First-principles data

## CeO2 in Fm-3m, cleavage on the (110) plane, fluorite-type structure, cut between atomic planes 1.92 Å apart, with Ce and O outermost on both sides
DFT (r2SCAN) results
remark: not checked against measurements
sum of the unrelaxed surface energies of the two cleavage faces (γ_1 + γ_2): 2.98 J m-2
critical cleavage stress σ_c for rigid separation: 20.3 GPa
opening displacement at peak traction: 0.52 Å
ideal work of separation per severed bond (no relaxation): 0.49 eV

## Al2O3 in R-3c, No. 167, decohesion between adjacent (01-11) planes, corundum-type structure, a corrugated cut whose sides interlock by 0.44 Å, with O outermost on both sides
PBEsol on rescaled r2SCAN geometries results
remark: not checked against measurements; this cut was chosen for its relaxed work, and a flat one may break fewer bonds
sum of the unrelaxed surface energies of the two cleavage faces (γ_1 + γ_2): 6.23 J m-2
maximum traction under rigid separation (estimated at the r2SCAN peak-traction opening): 46.1 GPa

## TiO2 in P4_2/mnm, No. 136, decohesion between adjacent (101) planes, structure type: rutile, bulk interlayer distance at the cut: 0.97 Å, termination: O on each side
PBEsol on rescaled r2SCAN geometries results
remark: not checked against measurements
sum of the unrelaxed surface energies of the two cleavage faces (γ_1 + γ_2): 3.65 J m-2
maximum traction under rigid separation (estimated at the r2SCAN peak-traction opening): 32.4 GPa